Calculated properties

Q: What does DFT (r2SCAN) give for an O vacancy near the interface of SiO2 on the polar faces of 4H-SiC (5.0 Å into the amorphous SiO2 from interface 1, the Si face, (0001), of 4H-SiC against SiO2, at a site bonded to 2 Si) (remark: one site in one model; shallow levels aren't counted)?
A: The thermodynamically stable charge state over the entire 4H-SiC band gap is 0.00 e.